Computed values

reaction AlH3(N(CH3)3)* → AlH3* + N(CH3)3* on Ru(0001) precovered with 1.3 hfac per nm², 1.59 nm² cell, hfac: hexafluoroacetylacetonate; harmonic transition-state theory on r2SCAN+rVV10//rev-vdW-DF2 (remark: the same calculation in rev-vdW-DF2 missed its lab check on clean surfaces' barriers; may be too fast, as any rise to the separated fragments isn't counted); log10 of the reactive sticking probability at 300 °C, assuming no blocking by the layer: 0.0
4H-SiC(0001) with a single hydrogen atom chemisorbed on each first-layer Si atom, etch step (*C)3Si• + ClF3(g) → (*C)3SiF + ClF2(g) (the dangling bond taking F from ClF3), 0.98 nm² cell; r2SCAN+rVV10 (remark: a structure isn't fully relaxed; on the hexagonally stacked one of this polytype's two terraces); zero-point contribution to ΔE<sub>rxn</sub> from separated reactants to separated products: -0.01 eV